Crystal & Symmetry & System & Method & Remark & Result & experimental value \\
\hline
monoclinic ordered Cd0.5Zn0.5Se0.25Te0.75 & C2, #5 & S atom occupying a Te lattice site (site 1 of 2), sublattice concentration 1/12 & HSE & - & calculated max. energy gap near EF 1.673 eV; calculated HOMO-LUMO gap 1.673 eV & - \\
triclinic FeCs4O3 & P-1, #2 & neutral missing Cs atom (site 4 of 4), 32-atom supercell & GW (G₀W₀@r²SCAN) & - & calculated max. energy gap near EF 1.308 eV; calculated HOMO-LUMO gap 1.308 eV & - \\
triclinic HSbS2 & P-1, #2 & neutral missing S atom (next to 1 Sb), 32-atom supercell & HSE06+D3(BJ) & - & calculated max. energy gap near EF 1.805 eV; calculated HOMO-LUMO gap 1.805 eV & - \\
monoclinic Tl3SCl & C2/m, #12 & Pb atom occupying a Tl lattice site (next to 3 S), sublattice concentration 1/18 & HSE & - & calculated max. energy gap near EF 0.502 eV; calculated HOMO-LUMO gap 0.000 eV & - \\
inverse perovskite Sr3GeO & Pnma, #62 & Sn atom occupying a Ge lattice site, sublattice concentration 1/8 & HSE & - & calculated max. energy gap near EF 0.628 eV; calculated HOMO-LUMO gap 0.628 eV & - \\
cubic SnWO4 & - & Al atom occupying a Sn lattice site, sublattice concentration 1/4 & rSCAN & - & calculated max. energy gap near EF 1.915 eV; calculated HOMO-LUMO gap 1.600 eV & undoped SnWO4 (β, cubic, P213): band gap 2.6 eV \\
SrCu2SiS4 & I-42m & - & HSE & - & calculated max. energy gap near EF 2.620 eV; calculated HOMO-LUMO gap 2.620 eV & SrCu2SiS4 (trigonal): band gap 3.04 eV \\
SnS2 & I-42d & - & GW (G₀W₀@r²SCAN) & - & calculated max. energy gap near EF 3.277 eV; calculated HOMO-LUMO gap 3.277 eV & SnS2 (P-3m1): band gap 2.1 eV (n-type) \\
rhombohedral MgSrS2O8 & R-3, #148 & - & PBE0-1/3 & - & calculated max. energy gap near EF 9.762 eV; calculated HOMO-LUMO gap 9.762 eV & - \\
rhombohedral In7Te10 & R32, #155 & Ni atom occupying a Te lattice site (site 5 of 5), sublattice concentration 1/20 & HSE & - & calculated max. energy gap near EF 1.190 eV; calculated HOMO-LUMO gap 1.190 eV & - \\
orthorhombic ordered CdS0.25Se0.5Te0.25 & Amm2, #38 & neutral native Te interstitial, 32-atom supercell & r²SCANh & - & calculated max. energy gap near EF 0.676 eV; calculated HOMO-LUMO gap 0.676 eV & - \\
trigonal HfAgKF6 & P312, #149 & neutral He at an interstitial site, 27-atom supercell & HSE03 & - & calculated max. energy gap near EF 5.100 eV; calculated HOMO-LUMO gap 5.100 eV & - \\
monoclinic ordered Mg0.5Cd0.25Zn0.25O & Pm, #6 & neutral Mg-on-Cd antisite defect (site 2 of 2), 32-atom supercell & HSE & - & calculated max. energy gap near EF 2.872 eV; calculated HOMO-LUMO gap 2.872 eV & - \\
tetragonal Ga2Se2Te & I41md, #109 & Sb atom occupying a Te lattice site, sublattice concentration 1/6 & HSE & - & calculated max. energy gap near EF 1.303 eV; calculated HOMO-LUMO gap 1.303 eV; total spin moment ms of the cell 1 Bohr magnetons; largest on-site spin moment 0.383 Bohr magnetons & - \\
trigonal PtHf2S4Se2 & P3m1, #156 & neutral missing S atom (site 4 of 4), 36-atom supercell & TASK & - & calculated max. energy gap near EF 0.575 eV; calculated HOMO-LUMO gap 0.000 eV & - \\
Cu2ZnSnS4 & I-4 & Fe substituting for Zn, 1 in 4 & HSE & - & calculated max. energy gap near EF 1.407 eV; calculated HOMO-LUMO gap 1.407 eV; total spin moment ms of the cell 4 Bohr magnetons; largest on-site spin moment 3.527 Bohr magnetons & - \\
tetragonal ordered In0.75Ga0.25N & I-42m, #121 & - & HSE & - & calculated max. energy gap near EF 0.952 eV; calculated HOMO-LUMO gap 0.952 eV & - \\
GaAl3P3Sb & P3m1 & Zn substituting for Ga, 1 in 4 & HSE & doubtful & calculated max. energy gap near EF 0.824 eV; total spin moment ms of the cell 0.000 Bohr magnetons; largest on-site spin moment 0.000 Bohr magnetons & - \\
orthorhombic Ga3In4P6As & Imm2, #44 & neutral missing In atom (site 2 of 4), 28-atom supercell & HSE & doubtful: the run may have ended in a false, metastable or unconverged electronic or spin state & calculated max. energy gap near EF 1.167 eV; total spin moment ms of the cell 0.250 Bohr magnetons; largest on-site spin moment 0.044 Bohr magnetons & - \\
triclinic SbPbF7 & P-1, #2 & - & HSE & - & calculated max. energy gap near EF 5.515 eV; calculated HOMO-LUMO gap 5.515 eV & - \\
trigonal PbLa2I2 & P-3m1, #164 & neutral missing I atom, 35-atom supercell & rVV10 & - & calculated max. energy gap near EF 0.239 eV; calculated HOMO-LUMO gap 0.000 eV & - \\
Mg2TeCl2 & R-3m & Sb substituting for Te, 25% Sb & LDA & - & calculated max. energy gap near EF 0.448 eV; calculated HOMO-LUMO gap 0.000 eV & - \\
rhombohedral Hg3Cd4S6Se & R3m, #160 & neutral missing S atom (site 6 of 6), 42-atom supercell & HSE & - & calculated max. energy gap near EF 0.568 eV; calculated HOMO-LUMO gap 0.568 eV; total spin moment ms of the cell 0.000 Bohr magnetons; largest on-site spin moment 0.000 Bohr magnetons & - \\
tetragonal HgRb2C4N4 & I41/amd, #141 & - & DD-r²SCANH & - & calculated max. energy gap near EF 10.20 eV; calculated HOMO-LUMO gap 10.20 eV & - \\